DFT results

Compound  Space group  Case  Method  Remark  Result
K2Ti2O5 (potassium dititanate)  C2/m, no. 12  (111)-oriented surface  r²SCAN  -  specific surface energy 0.6 J/m²
Cu3SiS4  I-42m, no. 121  -  r2SCAN, for the best-conducting or the mean polarisation  -  lowest plasmon energy ħω_p (highest-conductivity or averaged polarization) 1.34 eV
PaErRa2O6  C2/m, no. 12  -  HSE06  4f levels left out  calculated lowest direct bandgap 5.51 eV; calculated SOC-corrected band gap 5.07 eV
NdBiTeO6  P212121  -  r²SCAN  4f moments left out  magnetization M 0.0 μB per atom
LiGe  P2/m, no. 10  -  r²SCAN  -  formation enthalpy -0.3 eV atom⁻¹
In7Si2O8 (111)  Fm-3m, no. 225  -  PBEsol  -  work function φ 4.3 eV
ScBe2SbO6  R-3, no. 148  -  r²SCAN  -  magnetization M 0.0 μB per atom
ZnTi3O7  R3  -  r2SCANh  without LO-TO splitting  highest Γ-point phonon frequency 759 cm-1